Calculated properties

We ran r2SCAN+U+rVV10 on Cs₂AgCuBr₄Cl₂ (I4/mmm) and found that its resistivity times mean free path along worst axis is 818 ×10⁻¹⁶ Ω m². When La2ScS3 (P-3m1) is calculated with r²SCAN, the states at the Fermi level is 0.54 per eV per atom. We ran r²SCAN on CaRh₆Si₄ (P6̄m2) (remark: metallic, and in good metals electrons carry most of the heat) and found that its bulk over shear modulus is 2.22, its longitudinal sound speed is 6.40 km/s, its transverse sound speed is 3.40 km/s, its mean sound speed is 3.80 km/s, its Debye temperature is 465 K and its minimum lattice thermal conductivity is 1.2 W/(m K). When Na₃Ca₂TaS₆ (C2/m) is calculated with r²SCAN, the electron mass (at 3° from the normal to the bc plane) is 0.98 m_e, the electron mass (along b) is 1.2 m_e and the electron mass (at 3° from c) is 1.3 m_e. When CsLaCdPo3 (Cmcm) is calculated with r2SCAN+rVV10, the electrons per atom (filled shells, Cs 5p) is 6.0, the band centre from the valence band top (filled shells, Cs 5p) is -8.62 eV, the electrons per atom (filled shells, La 5d) is 1.9, the band centre from the valence band top (filled shells, La 5d) is -2.05 eV, the electrons per atom (filled shells, La 4f) is 0.2 and the band centre from the valence band top (filled shells, La 4f) is -0.81 eV. When RbPHS₃ (C2/m) is calculated with r²SCAN, the electrons per atom (filled shells, Rb 4p) is 6.0, the band centre from the valence band top (filled shells, Rb 4p) is -10.02 eV, the electrons per atom (filled shells, P 3p) is 2.9, the electrons per atom (filled shells, H 1s) is 0.6, the band centre from the valence band top (filled shells, H 1s) is -5.84 eV and the electrons per atom (filled shells, S 3p) is 4.7. We ran r²SCAN on Mn₃Sn (Pm3̄n) and found that its net moment is 0.95 μB/atom. When Sr2Zn(OH)6 (P21/c) is calculated with r²SCAN, the distance to the next valence band is 0.05 eV. When Rh₄Zn₂InSn (P4/mmm) is calculated with r²SCAN, the elastic constant (C11) is 303 GPa, the elastic constant (C12) is 117 GPa, the elastic constant (C13) is 143 GPa, the elastic constant (C33) is 272 GPa, the elastic constant (C44) is 93.0 GPa and the elastic constant (C66) is 65.6 GPa. We ran r²SCAN on Hf₂IrPt (Cmcm) and found that its colour CIELAB (L*) is 76, its colour CIELAB (a*) is -1, its colour CIELAB (b*) is 8 and its colour CIELAB (C*) is 8. We ran r2SCAN+rVV10 on RbPb₂InCl₈ (P2/m) and found that its energy above hull is 88 meV/atom, its cohesive energy is 3.22 eV/atom, its density is 4.05 g/cm³ and its formation energy with spin-orbit coupling is -1.488 eV/atom. We ran r²SCAN on zincblende SnGe and found that its states at the Fermi level is 0.003 per eV per atom. We ran r²SCAN on Ni₁₅GeSi₄ (P4/mmm) and found that its field gradient Vzz (Ge) is 1.13 ×10²¹ V/m², its field gradient's asymmetry (Ge) is 0.00, its quadrupole coupling size (Ge) is 5.37 MHz and its highest NQR line (Ge) is 0.894 MHz. When NiPdP (P4/nmm) is calculated with r²SCAN, the plasma frequency is 4.42 eV, the rms Fermi velocity is 4.03 ×10⁵ m/s, the resistivity times mean free path is 10.7 ×10⁻¹⁶ Ω m², the lowest plasma frequency is 4.40 eV, the highest plasma frequency is 4.43 eV and the resistivity times mean free path along best axis is 10.7 ×10⁻¹⁶ Ω m². We ran r²SCAN on HfNb₅Mo₄ (P4/mmm) and found that its unscreened plasma energy of free electrons is 5.87 eV, its least unscreened plasma energy over polarisations is 4.32 eV, its lowest plasmon is 11.23 eV, its plasmonic quality −ε1/ε2 at 633 nm is 0.08, its sunlight absorbed by an opaque piece is 33 % and its daylight through a 10 nm film is 17 %. When Zr₃Ti₃GaSb₂ (P6̄2m) is calculated with r²SCAN, the volume is 19.9 Å³/atom. We ran r²SCAN on L12 ThRh₃ and found that its colour CIELAB (L*) is 85, its colour CIELAB (a*) is -10, its colour CIELAB (b*) is 50 and its colour CIELAB (C*) is 51. We ran r²SCAN on Tb₂B₂C₃ (Cmmm) (remark: 4f levels left out) and found that its calculated band gap is 0.00 eV. We ran r²SCAN on La₂PdPtSi₄ (Amm2) and found that its resistivity times mean free path along worst axis is 28.9 ×10⁻¹⁶ Ω m². When K₂TlZn₂F₇ (I4/mmm) is calculated with r²SCAN, the energy above hull is 22 meV/atom, the cohesive energy is 3.73 eV/atom, the density is 5.11 g/cm³ and the formation energy with spin-orbit coupling is -2.639 eV/atom. When NiPdAuSn (F-43m) is calculated with r²SCAN, the energy of formation is -0.17 eV/atom. When FrBaPSe₄ (P2₁/m) is calculated with r2SCAN+rVV10, the electrons per atom (filled shells, Ba 5p) is 6.0, the band centre from the valence band top (filled shells, Ba 5p) is -12.33 eV, the electrons per atom (filled shells, P 3p) is 3.0, the electrons per atom (filled shells, Se 4p) is 4.8 and the band centre from the valence band top (filled shells, Se 4p) is -1.84 eV. When C₆H₇Br₂N (P2₁/c) is calculated with r2SCAN+rVV10, the energy above hull is 179 meV/atom, the cohesive energy is 4.52 eV/atom and the density is 2.20 g/cm³. When TiRh (Cmmm) is calculated with r²SCAN, the states at the Fermi level is 0.96 per eV per atom. When Ba₂CaPt₄Sn₃ (P4̄m2) is calculated with r²SCAN, the calculated band gap with spin-orbit coupling is 0.00 eV. We ran r2SCAN+rVV10 shifted to the HSE06 gap on Cs₂NaRhBr₆ (P3̄m1) and found that its refractive index at 589 nm (across c) is 2.01 and its refractive index at 589 nm (along c) is 1.96. When Heusler HoPd₂Sn is calculated with r²SCAN, the absorption of a small sphere in water (400 to 700 nm) is 24 μm²/μm³ and the absorption of a small sphere in water (700 to 1350 nm) is 5.8 μm²/μm³. When FeRuIr₄ (Pmmm) is calculated with r²SCAN, the magnetisation is 0.38 T and the spin polarisation at Fermi level is -5 %. We ran r²SCAN on Mg₄SiS₆ (Cc) and found that its elastic constant (C44) is 22.9 GPa, its elastic constant (C55) is 22.2 GPa, its elastic constant (C66) is 22.5 GPa, its elastic constant (C15) is -3.4 GPa, its elastic constant (C25) is 0.2 GPa and its elastic constant (C35) is 0.7 GPa. When FeB-type YPt is calculated with r²SCAN, the permittivity at 633 nm (ε1) is 2.2 and the permittivity at 633 nm (ε2) is 12. When Sc2CrRe3 (R-3m) is calculated with r²SCAN, the quadrupole coupling size (Cr) is 14.1 MHz, the highest NQR line (Cr) is 7.07 MHz, the field gradient Vzz (Re) is -18.2 ×10²¹ V/m², the field gradient's asymmetry (Re) is 0.20, the quadrupole coupling size (Re) is 853 MHz and the highest NQR line (Re) is 254 MHz. We ran r²SCAN on ScTi₂Co₂ (I4/mmm) and found that its interband ε2 (0.5 eV) is 43, its interband ε2 (0.75 eV) is 36, its interband ε2 (1 eV) is 27, its interband ε2 (1.25 eV) is 24, its interband ε2 (1.5 eV) is 24 and its interband ε2 (2 eV) is 22.